Computed values

DFT (r2SCAN) gives Cd4MgSe5 (space group I-4m2, no. 119) a calculated bandgap of 1.38 eV.
rVV10 gives ZrSn2S4Se2 (space group Cm) a calculated bandgap of 0.18 eV.
DFT (r2SCAN) predicts that BiInTe2 (space group R3m, no. 160) has a calculated bandgap of 0.42 eV.
LAK predicts that Co2GaHf (space group P4/mmm, no. 123) (-1.5% biaxial strain in the (001) plane) has a calculated bandgap of 0.00 eV.
r²SCAN-L predicts that LuIr2B2N (space group I4/mmm) has a calculated bandgap of 0.00 eV.
evGW0@r²SCAN gives wurtzite-stannite CZSiS (+2.25% uniaxial strain along [001]) a calculated bandgap of 2.40 eV. As measured, unstrained Cu2ZnSiS4 (wurtz-stannite, Pmn21) has a band gap of 3.1 eV (indirect, E parallel to c, extrapolated to 0 K).
DFT (r2SCAN) predicts that KMgSb (space group P4/nmm, no. 129) has a calculated bandgap of 1.71 eV.
DFT (LDA) gives B6Hf2Y (space group P6/mmm, no. 191) (on the lattice of ScHf2B6) a calculated bandgap of 0.00 eV.